First-principles data

formula, symmetry, case, method, remark, result
rhombohedral ZnInGaO4 (indium gallium zinc oxide), R3m, "Ba-for-In substitution, ordered model, charge -1, no free-carrier scattering, 1e20 defects/cm³", PBEsol (partly with r2SCAN force constants) + T-matrix and Boltzmann transport, "the same calculation in r2SCAN missed its lab check on dopants that give free carriers; the defect's scattering is probably a little low; the real, disordered material conducts heat much less well", average defect scattering rate of 0.5 THz phonons from the force-constant difference alone 0.022 ns⁻¹; average defect scattering rate of 1 THz phonons from the force-constant difference alone 0.41 ns⁻¹; average defect scattering rate of 1.5 THz phonons from the force-constant difference alone 20 ns⁻¹; average defect scattering rate of 2 THz phonons from the force-constant difference alone 5.9 ns⁻¹; average defect scattering rate of 3 THz phonons from the force-constant difference alone 41 ns⁻¹; average defect scattering rate of 4 THz phonons from the force-constant difference alone 45 ns⁻¹
4H-silicon carbide, P63mc, "Fe-for-C substitution, 4H polytype, quasi-cubic (k) C site, charge +1, 1 unpaired electron, Fe relaxed off the site, like an interstitial beside a vacancy, no free-carrier scattering, 1e20 defects/cm³", r2SCAN + T-matrix and Boltzmann transport, this method missed its lab check on dopants that give free carriers; the defect's scattering is probably a little low; leaves out scattering by the defect's spin or reorientation, average defect scattering rate of 2 THz phonons from the force-constant difference alone 0.48 ns⁻¹; average defect scattering rate of 3 THz phonons from the force-constant difference alone 3.0 ns⁻¹; average defect scattering rate of 4 THz phonons from the force-constant difference alone 14 ns⁻¹; average defect scattering rate of 6 THz phonons from the force-constant difference alone 230 ns⁻¹; average defect scattering rate of 8 THz phonons from the force-constant difference alone 160 ns⁻¹; average defect scattering rate of 12 THz phonons from the force-constant difference alone 150 ns⁻¹